Calculated properties

Task: estimate the r²SCAN ΔSCF on r²SCAN+rVV10 geometries result for a C atom (bonded to 3 H and Si; C-Si 1.84 Å) of intact adsorbed SiMe3(OEt) on dried amorphous SiO2 surface with strained, exposed Si and a free OH density of 1.4 nm⁻² (θ = 0.69 nm⁻²) (remark: not checked against measurements; one small patch, and a learned potential made the glass; the surface is metastable, as it has a lower form).
Answer: core-level C 1s binding-energy shift (relative to C bonded to 3 H and Si in gaseous SiMe3(OEt)) 0.18 eV, initial-state part of the C 1s shift (relative to C bonded to 3 H and Si in gaseous SiMe3(OEt)) 0.96 eV and final-state (screening) part of the C 1s shift (relative to C bonded to 3 H and Si in gaseous SiMe3(OEt)) -0.78 eV